First-principles data

Task: estimate the r2SCAN+D3(BJ)-ATM result for Cl substituting for C in AlNbCN [P3m1] (1 in 9).
Answer: density of states within about 0.4 eV of the Fermi level 0.317 states/eV per atom

Task: estimate the r2SCAN result for O at the N position (O_N) (site 2 of 3) in Nb6CN5 [No. 187] (1 out of 20).
Answer: density of states within about 0.4 eV of the Fermi level 0.228 states/eV per atom

Q: What does PBEsol give for BaCa2PSb [No. 99]?
A: The volume is 36.8 Å³/atom.

Task: estimate the LDA result for Ag at the Bi position (Ag_Bi) in Zr6BiSb [No. 200] (1 out of 4) (remark: doubtful: it includes the strain energy of another functional's geometry).
Answer: substitution energy 0.82 eV

Task: estimate the r2SCAN+rVV10 result for V4Cr3Ga [No. 123].
Answer: density of states within about 0.4 eV of the Fermi level 0.809 states/eV per atom

Task: estimate the PET-OMat-S (machine-learned potential) result for FeCo5Ga4 [No. 123].
Answer: bulk modulus 172 GPa

Q: What does PBEsol give for the (100) facet of YFe4Ge2 [No. 136] (slab thickness = 10.7 Å)?
A: The surface energy is 2.02 J/m2.

Task: estimate the HSE06 result for a (001) film of Y2Sb (about 8 Å thick).
Answer: density of states within about 0.2 eV of the Fermi level 0.725 states/eV per atom

Task: estimate the PET-OMat-S (machine-learned potential) result for Zr4AuGe [No. 124].
Answer: energy of formation -0.53 eV/atom

Task: estimate the PBEsol result for RhPtGa4 [No. 123] (remark: doubtful).
Answer: density of states within about 0.4 eV of the Fermi level 0.453 states/eV per atom

Task: estimate the HSE06+D3 result for LaTlI [No. 164].
Answer: calculated smallest direct gap 1.154 eV

Task: estimate the SG4 result for Mg3BeC2 [No. 224].
Answer: mean electron mass 0.25 m_e